We ran EAM (force field) on Ti2MoPt intermetallic (Fm-3m) and found that its average volume per atom is 17 Å3/atom. We ran GGA-PBEsol on hexagonal iron germanide (P6/mmm) (under uniaxial strain of -1.2% in the [1-100] direction) and found that its softest optical mode frequency at q = 0 (negative if unstable) is 127.1 cm-1. We ran LDA+SOC on zinc-blende ZnTe (under uniaxial strain of +1.5% in the [111] direction) and found that its strain energy per atom is 1.615 meV atom⁻¹ and its σ (uniaxial, tension positive) is 1.282 GPa. We ran r2SCAN meta-GGA on AlScN2 (C2/m) (-3% biaxial strain in the (100) plane) and found that its first-shell Al bond distance (max.) is 2.131 Å and its (100) out-of-plane strain is 1.027 %. We ran GGA-PBEsol on CdGaSbTe (R3m) (under biaxial strain of +2.25% in the (0001) plane) (remark: without LO-TO splitting) and found that its highest-frequency Γ mode without LO–TO splitting is 193 cm-1. When the mercury tin zinc telluride HgSn2ZnTe4 (C2/m) is calculated with r2SCAN meta-GGA, the softest optical mode frequency at q = 0 (negative if unstable) is 36.27 cm-1. When LiInGe2O6 (R3) is calculated with r2SCAN meta-GGA, the hole effective mass (harmonic mean over directions) is 2.151 mₑ. When SnSi4Ge2C (Pm) is calculated with HSE06 hybrid DFT, the formation energy per atom is 0.3 eV/atom.